Relaxed structures from a DFT study of Si on Ga's site at the Ga core of the 30° Shockley partial in GaP (F-43m)

They can include metastable forms and reference structures, such as a clean host or a free molecule. Learned potentials proposed many of the starting structures, and made any amorphous part.

The defect in the perfect supercell (Ga287P288Si, charge -1), relaxed in r2SCAN:
576
Lattice="20.0321 -18.8864 0 20.0321 18.8864 0 0 0 15.4207" pbc="T T T"
P 20.032 -16.523 0
Ga 22.256 -15.737 0
P 15.577 -13.377 0.001
P 22.254 -13.377 0.001
Ga 17.803 -12.59 0.001
Ga 24.48 -12.589 0
P 11.127 -10.23 0
P 17.802 -10.229 0.001
P 24.476 -10.231 0.002
Ga 13.352 -9.443 0
Ga 20.028 -9.443 0.001
P 13.353 -7.081 0
P 20.027 -7.082 0.001
P 26.704 -7.084 0
Ga 8.903 -6.294 0
Ga 15.578 -6.294 0
Ga 22.255 -6.298 0.001
P 28.918 -3.968 0
P 8.903 -3.933 0
P 15.579 -3.933 0
P 22.256 -3.936 0.001
P 35.624 -3.925 0.01
Ga 31.131 -3.172 0.008
Ga 4.45 -3.147 0
Ga 11.128 -3.144 0
Ga 17.805 -3.146 0
P 4.452 -0.786 0
P 11.129 -0.784 0
P 17.805 -0.785 0
P 24.484 -0.79 0
P 37.843 -0.781 -0.001
Ga 0 0.002 0
Ga 6.676 0.002 0
Ga 13.354 0.005 0.001
Ga 20.032 0.001 0
Ga 26.713 -0.006 0
P 6.675 2.361 0
P 13.353 2.365 0
P 20.031 2.361 0
P 26.709 2.357 0
P 33.383 2.36 0.002
Ga 22.258 3.147 0
Ga 28.936 3.143 -0.001
Ga 35.609 3.147 0
Ga 8.9 3.152 0
Ga 15.579 3.154 0.001
P 8.897 5.509 -0.001
P 15.578 5.513 0
P 22.257 5.508 0
P 28.934 5.505 0
Ga 17.804 6.299 0.002
Ga 24.483 6.295 0
Ga 31.159 6.294 0
P 17.805 8.656 0.003
P 24.483 8.656 0
Ga 20.029 9.446 0.001
Ga 26.708 9.443 0
P 13.356 11.796 0.017
P 20.04 11.806 0.005
P 26.711 11.804 0
Ga 22.26 12.591 0.002
P 22.259 14.952 0
Ga 17.809 15.744 0.009
Ga 18.916 -15.739 1.928
P 18.915 -13.378 1.928
P 25.594 -13.376 1.928
Ga 14.464 -12.591 1.928
Ga 21.141 -12.591 1.928
P 14.464 -10.229 1.928
P 21.139 -10.23 1.929
P 27.819 -10.226 1.924
Ga 10.014 -9.443 1.928
Ga 16.69 -9.442 1.928
Ga 23.366 -9.443 1.928
Ga 30.05 -9.435 1.921
P 10.016 -7.082 1.927
P 16.689 -7.081 1.928
P 23.364 -7.083 1.93
P 30.019 -7.079 1.908
Ga 12.241 -6.293 1.928
Ga 18.916 -6.295 1.928
Ga 25.596 -6.301 1.921
Ga 32.236 -6.297 1.925
P 5.566 -3.934 1.928
P 12.241 -3.933 1.928
P 18.917 -3.933 1.928
P 25.591 -3.939 1.929
P 32.274 -3.936 1.927
Ga 27.822 -3.163 1.92
Ga 7.79 -3.145 1.928
Ga 14.467 -3.144 1.928
Ga 21.145 -3.149 1.928
Ga 34.507 -3.147 1.927
P 1.115 -0.786 1.928
P 7.791 -0.785 1.928
P 14.467 -0.784 1.928
P 21.145 -0.787 1.928
P 27.824 -0.796 1.926
P 34.497 -0.785 1.928
Ga 3.338 0.001 1.929
Ga 10.016 0.005 1.928
Ga 16.693 0.004 1.928
Ga 23.372 -0.003 1.927
Ga 30.052 -0.01 1.922
Ga 36.723 -0.002 1.926
P 3.338 2.362 1.928
P 10.015 2.365 1.927
P 16.692 2.364 1.928
P 23.37 2.359 1.928
P 30.047 2.355 1.927
P 36.723 2.361 1.928
Ga 18.919 3.149 1.929
Ga 25.597 3.145 1.927
Ga 32.272 3.146 1.928
Ga 5.563 3.151 1.928
Ga 12.24 3.158 1.927
P 12.238 5.517 1.923
P 18.918 5.509 1.929
P 25.596 5.507 1.928
P 32.271 5.508 1.929
Ga 7.788 6.303 1.926
Ga 14.465 6.309 1.926
Ga 21.144 6.296 1.928
Ga 27.822 6.293 1.927
P 14.463 8.669 1.918
P 21.145 8.656 1.929
P 27.822 8.655 1.928
Ga 23.37 9.443 1.929
Ga 16.694 9.453 1.93
P 16.716 11.807 1.935
P 23.375 11.804 1.929
Ga 18.93 12.588 1.938
Ga 25.598 12.591 1.929
P 18.927 14.951 1.931
Ga 21.148 15.738 1.93
Ga 28.933 -6.301 3.847
P 13.352 11.809 3.844
Ga 15.585 12.586 3.849
P 20.03 -16.526 3.855
Ga 22.255 -15.738 3.855
P 15.577 -13.378 3.856
P 22.255 -13.377 3.856
Ga 17.802 -12.591 3.856
Ga 24.482 -12.589 3.855
P 11.126 -10.23 3.856
P 17.802 -10.23 3.856
P 24.48 -10.229 3.855
Ga 13.352 -9.442 3.856
Ga 20.028 -9.443 3.856
Ga 26.709 -9.442 3.853
P 13.352 -7.081 3.856
P 20.026 -7.082 3.856
P 26.703 -7.082 3.856
Ga 8.905 -6.294 3.855
Ga 15.578 -6.293 3.856
Ga 22.253 -6.297 3.855
P 8.904 -3.933 3.855
P 15.578 -3.932 3.856
P 22.254 -3.935 3.857
P 28.932 -3.938 3.854
P 35.612 -3.937 3.857
Ga 24.483 -3.151 3.855
Ga 31.16 -3.154 3.853
Ga 4.454 -3.147 3.857
Ga 11.129 -3.144 3.855
Ga 17.805 -3.146 3.856
P 4.453 -0.786 3.856
P 11.129 -0.784 3.855
P 17.805 -0.785 3.856
P 24.484 -0.789 3.855
P 31.16 -0.791 3.855
P 37.837 -0.788 3.855
Ga 6.678 0.003 3.856
Ga 13.354 0.006 3.855
Ga 20.033 0 3.856
Ga 26.713 -0.006 3.853
Ga 33.385 -0.003 3.855
P 6.677 2.363 3.856
P 13.353 2.366 3.855
P 20.032 2.36 3.856
P 26.709 2.357 3.855
P 33.384 2.36 3.856
Ga 22.258 3.147 3.855
Ga 28.935 3.143 3.854
Ga 35.609 3.146 3.855
Ga 8.903 3.154 3.855
Ga 15.579 3.155 3.855
P 8.902 5.513 3.855
P 15.577 5.514 3.855
P 22.258 5.507 3.855
P 28.934 5.506 3.855
Ga 11.128 6.303 3.854
Ga 17.805 6.297 3.857
Ga 24.483 6.294 3.856
Ga 31.158 6.295 3.856
P 11.126 8.661 3.853
P 17.805 8.655 3.856
P 24.484 8.655 3.855
Ga 13.351 9.45 3.851
Ga 20.03 9.443 3.857
Ga 26.709 9.442 3.855
P 20.043 11.804 3.862
P 26.713 11.804 3.855
Ga 22.265 12.591 3.86
P 22.263 14.952 3.857
Ga 17.805 15.735 3.854
Ga 20.03 18.885 3.855
Ga 18.916 -15.74 5.783
P 18.916 -13.378 5.783
P 25.595 -13.376 5.783
Ga 14.464 -12.591 5.783
Ga 21.142 -12.591 5.783
P 14.464 -10.23 5.783
P 21.141 -10.23 5.783
P 27.82 -10.227 5.783
Ga 10.014 -9.443 5.783
Ga 16.689 -9.443 5.783
Ga 23.369 -9.443 5.783
Ga 30.049 -9.439 5.783
P 10.016 -7.081 5.783
P 16.689 -7.081 5.783
P 23.364 -7.082 5.783
P 30.045 -7.079 5.783
Ga 12.241 -6.293 5.783
Ga 18.915 -6.295 5.783
Ga 25.593 -6.298 5.783
Ga 32.277 -6.299 5.783
P 5.569 -3.934 5.783
P 12.241 -3.932 5.783
P 18.916 -3.934 5.783
P 25.594 -3.936 5.783
P 32.272 -3.937 5.783
Ga 27.824 -3.154 5.783
Ga 34.499 -3.153 5.783
Ga 7.792 -3.145 5.783
Ga 14.466 -3.144 5.783
Ga 21.143 -3.149 5.783
P 1.112 -0.787 5.783
P 7.792 -0.784 5.783
P 14.467 -0.783 5.783
P 21.145 -0.787 5.783
P 27.821 -0.791 5.783
P 34.498 -0.789 5.783
Ga 3.337 0.001 5.783
Ga 10.016 0.005 5.783
Ga 16.693 0.004 5.783
Ga 23.373 -0.002 5.783
Ga 30.048 -0.006 5.783
Ga 36.723 -0.004 5.783
P 3.338 2.362 5.783
P 10.016 2.365 5.783
P 16.692 2.364 5.783
P 23.37 2.359 5.783
P 30.046 2.358 5.783
P 36.723 2.359 5.783
Ga 18.919 3.148 5.783
Ga 25.598 3.144 5.783
Ga 32.271 3.146 5.783
Ga 5.563 3.151 5.783
Ga 12.241 3.155 5.783
P 12.24 5.514 5.783
P 18.919 5.507 5.783
P 25.596 5.506 5.783
P 32.271 5.509 5.783
Ga 7.79 6.3 5.783
Ga 14.465 6.304 5.783
Ga 21.144 6.295 5.783
Ga 27.822 6.293 5.783
P 14.464 8.663 5.783
P 21.145 8.655 5.783
P 27.822 8.655 5.783
Ga 16.692 9.446 5.783
Ga 23.371 9.442 5.783
P 16.69 11.805 5.783
P 23.381 11.803 5.783
Ga 18.917 12.589 5.783
Ga 25.603 12.591 5.783
P 18.92 14.951 5.783
Ga 21.144 15.737 5.783
P 20.03 -16.526 7.711
Ga 22.255 -15.738 7.711
P 15.577 -13.378 7.71
P 22.255 -13.377 7.711
Ga 17.802 -12.591 7.711
Ga 24.482 -12.589 7.711
P 11.126 -10.23 7.711
P 17.802 -10.23 7.71
P 24.48 -10.229 7.711
Ga 13.352 -9.442 7.711
Ga 20.028 -9.443 7.71
Ga 26.709 -9.442 7.714
P 13.352 -7.081 7.711
P 20.026 -7.082 7.71
P 26.703 -7.082 7.71
Ga 8.905 -6.294 7.711
Ga 15.578 -6.293 7.711
Ga 22.253 -6.297 7.711
Ga 28.933 -6.301 7.72
P 8.904 -3.933 7.711
P 15.578 -3.932 7.711
P 22.254 -3.935 7.71
P 28.932 -3.938 7.712
P 35.612 -3.937 7.71
Ga 24.483 -3.151 7.712
Ga 31.16 -3.154 7.713
Ga 4.454 -3.147 7.71
Ga 11.129 -3.144 7.711
Ga 17.805 -3.146 7.711
P 4.453 -0.786 7.71
P 11.129 -0.784 7.711
P 17.805 -0.785 7.711
P 24.484 -0.789 7.711
P 31.16 -0.791 7.712
P 37.837 -0.788 7.711
Ga 6.678 0.003 7.711
Ga 13.354 0.006 7.711
Ga 20.033 0 7.711
Ga 26.713 -0.006 7.714
Ga 33.385 -0.003 7.712
P 6.677 2.363 7.711
P 13.353 2.366 7.712
P 20.032 2.36 7.711
P 26.709 2.357 7.712
P 33.384 2.36 7.71
Ga 22.258 3.147 7.711
Ga 28.935 3.143 7.712
Ga 35.609 3.146 7.711
Ga 8.903 3.154 7.711
Ga 15.579 3.155 7.711
P 8.902 5.513 7.712
P 15.577 5.514 7.712
P 22.258 5.507 7.711
P 28.934 5.506 7.711
Ga 11.128 6.303 7.713
Ga 17.805 6.297 7.71
Ga 24.483 6.294 7.711
Ga 31.158 6.295 7.711
P 11.126 8.661 7.713
P 17.805 8.655 7.711
P 24.484 8.655 7.711
Ga 13.351 9.45 7.716
Ga 20.03 9.443 7.71
Ga 26.709 9.442 7.711
P 13.352 11.809 7.722
P 20.044 11.804 7.705
P 26.713 11.804 7.711
Ga 15.585 12.586 7.717
Ga 22.265 12.591 7.707
P 22.263 14.952 7.709
Ga 17.805 15.735 7.712
Ga 20.03 18.885 7.711
Ga 18.916 -15.739 9.639
P 18.915 -13.378 9.638
P 25.594 -13.376 9.639
Ga 14.464 -12.591 9.638
Ga 21.141 -12.591 9.638
P 14.464 -10.229 9.638
P 21.139 -10.23 9.637
P 27.819 -10.226 9.642
Ga 10.014 -9.443 9.639
Ga 16.69 -9.442 9.638
Ga 23.366 -9.443 9.639
Ga 30.049 -9.435 9.646
P 10.016 -7.082 9.639
P 16.689 -7.081 9.638
P 23.364 -7.083 9.637
Ga 12.241 -6.293 9.639
Ga 18.916 -6.295 9.638
Ga 25.596 -6.301 9.645
Ga 32.236 -6.297 9.641
P 5.566 -3.934 9.639
P 12.241 -3.933 9.639
P 18.917 -3.933 9.638
P 25.591 -3.939 9.637
P 32.274 -3.936 9.64
Ga 27.822 -3.163 9.647
Ga 7.79 -3.145 9.638
Ga 14.467 -3.144 9.639
Ga 21.145 -3.149 9.639
Ga 34.507 -3.147 9.639
P 1.115 -0.786 9.638
P 7.791 -0.785 9.638
P 14.467 -0.784 9.639
P 21.145 -0.787 9.639
P 27.824 -0.796 9.641
P 34.497 -0.785 9.639
Ga 3.338 0.001 9.638
Ga 10.016 0.005 9.638
Ga 16.693 0.004 9.639
Ga 23.372 -0.003 9.639
Ga 30.052 -0.01 9.645
Ga 36.723 -0.002 9.64
P 3.338 2.362 9.638
P 10.015 2.365 9.639
P 16.692 2.364 9.639
P 23.37 2.359 9.639
P 30.047 2.355 9.64
P 36.723 2.361 9.638
Ga 18.919 3.149 9.638
Ga 25.597 3.145 9.639
Ga 32.272 3.146 9.639
Ga 5.563 3.151 9.639
Ga 12.24 3.158 9.64
P 12.238 5.517 9.643
P 18.918 5.509 9.638
P 25.596 5.507 9.639
P 32.271 5.508 9.638
Ga 7.788 6.303 9.64
Ga 14.465 6.309 9.641
Ga 21.144 6.296 9.638
Ga 27.822 6.293 9.639
P 14.463 8.669 9.648
P 21.145 8.656 9.638
P 27.822 8.655 9.639
Ga 23.37 9.443 9.638
Ga 16.694 9.453 9.637
P 16.716 11.807 9.631
P 23.375 11.804 9.637
Ga 18.93 12.588 9.628
Ga 25.598 12.591 9.638
P 18.928 14.951 9.635
Ga 21.148 15.738 9.636
P 30.018 -7.079 9.658
P 13.356 11.796 11.55
P 20.032 -16.523 11.566
Ga 22.256 -15.737 11.566
P 15.577 -13.377 11.565
P 22.254 -13.377 11.566
Ga 17.803 -12.59 11.566
Ga 24.48 -12.589 11.567
P 11.127 -10.23 11.566
P 17.802 -10.229 11.566
P 24.476 -10.232 11.565
Ga 13.352 -9.443 11.566
Ga 20.028 -9.443 11.566
Ga 26.702 -9.439 11.574
P 13.353 -7.081 11.566
P 20.027 -7.082 11.565
P 26.704 -7.084 11.566
Ga 8.903 -6.294 11.566
Ga 15.578 -6.294 11.566
Ga 22.255 -6.298 11.566
P 28.918 -3.968 11.566
P 8.903 -3.933 11.566
P 15.579 -3.933 11.566
P 22.256 -3.936 11.566
P 35.624 -3.925 11.556
Ga 24.485 -3.153 11.569
Ga 31.131 -3.172 11.559
Ga 4.45 -3.147 11.566
Ga 11.128 -3.144 11.566
Ga 17.805 -3.146 11.566
P 4.452 -0.786 11.566
P 11.129 -0.784 11.566
P 17.805 -0.785 11.566
P 24.484 -0.79 11.566
P 31.166 -0.803 11.57
P 37.843 -0.781 11.567
Ga 0 0.002 11.566
Ga 6.676 0.002 11.566
Ga 13.354 0.005 11.566
Ga 20.032 0.001 11.566
Ga 26.712 -0.006 11.567
Ga 33.391 -0.003 11.574
P 6.675 2.361 11.566
P 13.353 2.365 11.566
P 20.031 2.361 11.566
P 26.709 2.357 11.566
P 33.383 2.36 11.565
Ga 22.258 3.147 11.566
Ga 28.936 3.143 11.567
Ga 35.609 3.147 11.566
Ga 8.9 3.152 11.566
Ga 15.579 3.154 11.566
P 8.897 5.509 11.568
P 15.578 5.513 11.566
P 22.257 5.508 11.566
P 28.934 5.505 11.566
Ga 11.118 6.31 11.571
Ga 17.804 6.299 11.565
Ga 24.483 6.295 11.566
Ga 31.159 6.294 11.566
P 11.099 8.662 11.587
P 17.805 8.656 11.563
P 24.483 8.656 11.566
Ga 13.321 9.432 11.578
Ga 20.029 9.446 11.565
Ga 26.708 9.443 11.566
P 20.04 11.806 11.562
P 26.711 11.804 11.566
Ga 15.584 12.598 11.574
Ga 22.26 12.591 11.564
P 22.259 14.952 11.566
Ga 17.809 15.744 11.557
Ga 28.956 -6.348 11.661
Ga 18.921 -15.732 13.493
P 18.918 -13.373 13.493
P 25.591 -13.38 13.494
Ga 14.465 -12.591 13.494
Ga 21.143 -12.588 13.494
P 14.464 -10.23 13.494
P 21.14 -10.228 13.494
P 27.816 -10.23 13.494
Ga 10.014 -9.443 13.494
Ga 16.69 -9.443 13.494
Ga 23.367 -9.443 13.494
Ga 30.013 -9.336 13.494
P 10.015 -7.082 13.493
P 16.69 -7.081 13.494
P 23.363 -7.083 13.494
P 30.211 -7.024 13.494
Ga 12.24 -6.293 13.494
Ga 18.917 -6.295 13.494
Ga 25.595 -6.307 13.494
Si 33.392 -5.901 13.493
P 5.565 -3.934 13.493
P 12.241 -3.932 13.494
P 18.917 -3.934 13.494
P 25.596 -3.941 13.494
P 32.267 -3.919 13.494
Ga 27.83 -3.158 13.494
Ga 34.509 -3.157 13.493
Ga 7.79 -3.146 13.493
Ga 14.467 -3.144 13.494
Ga 21.145 -3.149 13.494
P 1.113 -0.788 13.493
P 7.79 -0.785 13.494
P 14.467 -0.784 13.494
P 21.145 -0.787 13.494
P 27.823 -0.794 13.494
P 34.517 -0.771 13.494
Ga 3.336 -0.001 13.493
Ga 10.015 0.005 13.494
Ga 16.693 0.004 13.494
Ga 23.373 -0.002 13.494
Ga 30.05 -0.012 13.494
Ga 36.73 0.013 13.493
P 3.336 2.36 13.493
P 10.014 2.364 13.494
P 16.692 2.364 13.494
P 23.37 2.36 13.494
P 30.048 2.353 13.494
P 36.73 2.372 13.493
Ga 5.561 3.149 13.494
Ga 25.597 3.145 13.494
Ga 32.273 3.145 13.494
Ga 12.24 3.156 13.494
Ga 18.918 3.151 13.494
P 12.237 5.513 13.494
P 18.918 5.51 13.494
P 25.596 5.507 13.494
P 32.271 5.507 13.494
Ga 7.783 6.305 13.494
Ga 14.463 6.304 13.494
Ga 21.143 6.297 13.494
Ga 27.821 6.293 13.494
P 14.467 8.661 13.493
P 21.144 8.658 13.494
P 27.821 8.655 13.494
Ga 16.7 9.449 13.494
Ga 23.369 9.444 13.494
P 16.71 11.799 13.493
P 23.373 11.805 13.494
Ga 18.926 12.584 13.494
Ga 25.597 12.591 13.493
P 18.916 14.951 13.493
Ga 21.138 15.736 13.493
Ga 28.956 -6.347 15.326
Ga 26.702 -9.439 15.413
Ga 24.485 -3.153 15.419
P 31.166 -0.803 15.418
Ga 33.391 -0.003 15.413
Ga 11.119 6.31 15.416
P 11.099 8.662 15.4
Ga 13.321 9.432 15.41
Ga 15.584 12.597 15.413
